DFT results

With r2SCAN+rVV10 on rescaled r2SCAN geometries, we obtain for chlorine trapped by the titanium vacancy in TiSi₂ (titanium disilicide) in Cmcm, no. 63 (Cl neighboring 8 Si, incl. Ti vacancy formation, μ_Cl from Cl₂(g), μ_Ti from pure Ti) (remark: not checked against measurements) a dissolution energy neglecting zero-point vibrations of 5.89 eV and an impurity solution energy after r2SCAN zero-point correction of 5.91 eV.

With optB86b-vdW on r2SCAN geometries, we obtain for Si-site Hf (Hf_{Si}) in TaSi₂ (tantalum disilicide) in P6₂22, no. 180 (remark: not checked against measurements) a Hf impurity formation energy, referenced to bulk Hf and bulk Si of 1.67 eV.

With PBEsol on r2SCAN geometries, we obtain for an extra Mo atom in amorphous SiOₓ with x = 1.75 (charge 0, mean over cells' lowest sites) (remark: not checked against measurements; the glass is a bond-switching model) a solution energy referenced to bulk Mo of 5.37 eV and a solution energy relative to an isolated Mo atom of -1.75 eV.

Calculations on Rh interstitial in a-Ta₃N₅ (q = +3, midgap Fermi level, mean over the most stable site in each supercell) with PBEsol on r2SCAN geometries (remark: not checked against measurements; a learned potential made the glass) yield a solution energy referenced to bulk Rh of -0.54 eV and a solution energy relative to an isolated Rh atom of -7.22 eV.

With PBEsol on rescaled r2SCAN geometries, we obtain for iodine trapped by the nickel vacancy in NiSi (nickel monosilicide) in Pnma, no. 62 (5 Ni and 4 Si neighbouring I, after migration of one Si from its own sublattice to that of Ni, energy to create the vacancy included, I supplied by HI liberating H₂, Ni removed to a pure Ni reservoir) (remark: not checked against measurements) a dissolution energy neglecting zero-point vibrations of 6.20 eV and an impurity solution energy after r2SCAN zero-point correction of 6.22 eV.

Calculations on one He atom in amorphous SiOₓ with x = 1.75 (modelled as Si40O70) (at one cell's lowest site, centred 3.16 Å from the nearest atom of the undisturbed glass, closest contact He to O 3.15 Å) with rev-vdW-DF2 on r2SCAN+rVV10 geometries (remark: not checked against measurements; the glass is a bond-switching model) yield an incorporation energy E_inc (free-gas reference, negative means bound) of -0.06 eV.

With PBEsol on r2SCAN geometries, we obtain for Al-site Li (Li_{Al}) in Al3 Ni2 in P-3m1, no. 164 (most favorable crystallographically distinct site, rich conditions limited only by the pure elements or spontaneous vacancies, no other intermetallics or compounds included) (remark: not checked against measurements) a Li impurity formation energy in the Ni-rich limit, referenced to bulk Li of 0.35 eV and a Li impurity formation energy in the Al-rich limit, referenced to bulk Li of 1.39 eV.

Calculations on a substitutional Os atom (Os_{Rh}) in Rh (rhodium) in Fm-3m, no. 225 with RPBE on r2SCAN geometries (remark: not checked against measurements) yield a solution energy of Os relative to bulk Os of 0.07 eV.

Calculations on one Ar atom in LaAlO₃ (amorphous) (lowest-energy solute site in one amorphous cell, centred 1.93 Å from the nearest atom of the solute-free host, minimum solute–host separation r(Ar–O) = 2.83 Å) with r2SCAN on r2SCAN+rVV10 geometries (remark: not checked against measurements; a learned potential made the glass; bonds of the glass change) yield an incorporation energy E_inc (free-gas reference, negative means bound) of 1.12 eV.

Calculations on interstitial F in MoP in P-6m2 (most stable site, F next to 3 Mo and 6 P, F taken from HF with release of H2) with r2SCAN (remark: not checked against measurements) yield a dissolution energy neglecting zero-point vibrations of 3.41 eV and a dissolution energy including zero-point vibrational energy of 3.38 eV.

Calculations on Ru-site K (K_{Ru}) in RuAl (ruthenium aluminide) in Pm-3m, no. 221 (chemical-potential range limited by precipitation of the pure elements or by vacancies forming spontaneously, without other compounds as competing phases) with r2SCAN (remark: not checked against measurements; may not be converged with the cell's size) yield a K impurity formation energy in the Ru-rich limit, referenced to bulk K of 5.56 eV and a K impurity formation energy in the Al-rich limit, referenced to bulk K of 4.13 eV.

Calculations on one triplet O2 molecule in amorphous GeO2 (at one cell's lowest site, centred 3.22 Å from the nearest atom of the undisturbed glass, closest contact O to O 3.14 Å) with r2SCAN on r2SCAN+rVV10 geometries (remark: not checked against measurements; a learned potential made the glass; the search can miss sites where the gas takes an electron or reacts) yield an incorporation energy E_inc (free-gas reference, negative means bound) of -0.10 eV.